Simulation summary

CaMgGa (P-62m) was studied in DFT-r2SCAN, where its electrical resistivity at 300 K equals 27.0 μΩ·cm. monoclinic CsGa3S5 (No. 14) (temperature: 300 K) was studied in r²SCAN+rVV10, where its median phonon group velocity (heat-carrying modes, minimum-κ direction) equals 1.2 km/s and its median relaxation time τ of the heat carriers in the most thermally resistive direction equals 23 ps. Within HSE06+SOC, hole transport in cubic AsB is found to have a Seebeck coefficient (1e+18 cm⁻³ doping, 600 K) of 540 μV K⁻¹, a Seebeck coefficient (1e+19 cm⁻³ doping, 600 K) of 345 μV K⁻¹, a Seebeck coefficient (1e+20 cm⁻³ doping, 600 K) of 172 μV K⁻¹ and a Seebeck coefficient (1e+21 cm⁻³ doping, 600 K) of 62 μV K⁻¹. AlCCr2 MAX phase (No. 194) was studied in DFT-r2SCAN, where its wavenumber shift per unit pressure of the highest-lying mode equals 3.8 cm-1/GPa, its Grüneisen parameter of the highest-frequency mode equals 0.94, its lowest Grüneisen parameter among modes from 50 cm-1 upward equals 0.94 and its bulk modulus equals 164 GPa. Experimentally, it has a bulk modulus of 166 GPa (anvil cell compression).